Calculated properties

When HfPdSi (P-62m, no. 189) is calculated with DFT (PBEsol), the incompressibility is 183 GPa.

When RbCsZn2P2 (P-3m1) is calculated with r2SCAN meta-GGA, the formation energy from the elements is -0.54 eV atom⁻¹.

When YOsH6 (R-3m, no. 166) is calculated with MACE-MPA-0 (machine-learned potential) (remark: doubtful: it relaxed to a cell whose proportions differ from the given one's by over 8%), the mean atomic volume is 8.1 Å^3/atom.

When Sn2Ge2Se3Te (Pm) (+1.5% uniaxial strain along [010]) is calculated with DD-RSH-CAM, the calculated bandgap is 0.88 eV.

When Ga3AlN3Sb (P3m1, no. 156) is calculated with r2SCAN meta-GGA, the ρ is 5.423 g/cm³, the mean distance to the closest neighbouring atom is 2.022 Å, the unit-cell edge length a is 3.158 Å, the c lattice constant is 14.18 Å and the average Sb-site bond length (4 nearest neighbors) is 3.041 Å.

When FrCs2I3F6 (C2/m, no. 12) is calculated with DFT (PBEsol) (remark: doubtful), the hole effective mass (harmonic mean over directions) is 1.828 m_e.

When YCuOSe (P4/nmm, no. 129) is calculated with r2SCAN meta-GGA, the formation energy from the elements is -2.19 eV atom⁻¹.

We ran DFT (PBEsol) on In2AlBN4 (Amm2) and found that its lowest optical phonon frequency at Γ (imaginary shown as negative) is -357.0 cm-1.